compound; space group; system; method; remark; electron effective mass [m0]
MgZnO2; R-3m; +2% biaxial strain in the (0001) plane, other dimensions held; GLLB-SC; -; 0.31
Hf3Si3N8; R3; -; GGA-PBEsol; -; 1.02
Y2Ga2AlN5; R-3m; -; GGA-PBEsol; -; 0.33
B2NP; P-6m2; under 2 GPa; DFT-LDA; -; 0.07
Ba2CaWO6; I4/m; -; r²SCAN; doubtful; 0.87
ZrSiC2; P63mc; (0001) plane strained biaxially by -3%, remaining dimensions unchanged; GLLB-SC; -; 0.48
Sc2AlN3; Immm; -1.5% (001) biaxial strain; r2SCAN+rVV10; -; 0.33
alpha-AlF3; R-3c; under 2 GPa; GGA-PBE; -; 0.54
GeBi2Sb2S7; P3m1; -; DFT-LDA; -; 0.20
Sn3GeO4; Cm; -; rev-vdW-DF2; doubtful: the cell's symmetry or starting geometry may have kept it from a lower structure; 0.34
MgCd2STe2; Imm2; -; DFT-LDA; -; 0.11
In4TeSeS2; P3m1; -; PBE+D3(BJ); doubtful: the gap is so narrow that the bands may be inverted; 0.06
InGa3O6; R3; -1.5% uniaxial strain along [0001]; GGA-PBEsol; -; 0.20
ScYAl2O6; P-3m1; under 2.5 GPa; DFT-LDA; -; 0.45
InSc3O6; R3; -; GGA-PBEsol; -; 0.58
LaYIn2O6; P3m1; under 3 GPa; r²SCAN; -; 0.36
SnPb2SeTe2; P3m1; -; r2SCAN+rVV10; -; 0.14
Al2CS; R3m; -1.2% (0001) biaxial strain; r2SCAN+D3(BJ); -; 0.33
CdZnS2; P-4m2; -; DFT-LDA; -; 0.14
TiSiC2; P3m1; +3% (0001) biaxial strain; GGA-PBEsol; -; 0.82
Sc2InAl2N5; R-3m; -; DFT-LDA; -; 0.53
BaCaHfZrO6; Pmmm; -; GGA-PBEsol; -; 0.48
BaSr2MgGe2O8; P-3m1; -4.5% biaxial strain in the (0001) plane; PBE+D3(BJ); -; 0.39
Al2PAs; R3m; under 2 GPa; GGA-PBEsol; -; 0.31
MgZnGe2O6; Cm; -; GGA-PBEsol; -; 0.29
AsI3; R-3; +1.6% uniaxial strain along [1-100]; r2SCAN+D3(BJ); -; 0.76
Y2Sc2InN5; P1; ordered P1 structure with 63% unlike-atom pairs; GGA-PBEsol; -; 0.34
Hg2ZnTe3; C2; -1% (001) biaxial strain; GGA-PBE; -; 0.23
Pb3CdS4; R-3m; +3% biaxial strain in the (0001) plane; GGA-PBE; -; 0.20
CdSnO3; R32; -; GGA-PBEsol; -; 0.15
PbZnSSe; P3m1; -; r2SCAN+rVV10; -; 0.32
LiInNCl; R3m; -; GGA-PBE; -; 0.17